Computed values

- hexagonal CrRh2 (space group P63/mmc, no. 194): MACE-MPA-0 (machine-learned potential) volume 13.6 Å³ per atom
- Ta3Ge2 (space group P4/mbm): PET-MAD-S 1.6 (machine-learned potential) volume 16.4 Å³ per atom